DFT results

We ran ωB97X-D3(BJ) on the transition state of the gas-phase reaction HF + Si(CH3)(OSiH3)3 → CH4 + SiF(OSiH3)3 (singlet path; second reactant: a molecular model of a methyl; surface modeled: a low-k organosilicate) and found that its distance between the Si and F atoms of the bond being made is 2.07 Å and its forming-bond Si-F Mayer BO is 0.42.

We ran B3LYP-D4/C-PCM on the second transition state in the aqueous cleavage of the Si-F bond of SiH3-F by water (helped by HF) (3 further explicit waters, etchant at 1 mol/L, associative path; at this point: Si-F breaks and 5 H transfers) and found that its Si–F(leaving group) distance is 2.181 Å and its magnitude of the imaginary wavenumber is 212 cm-1.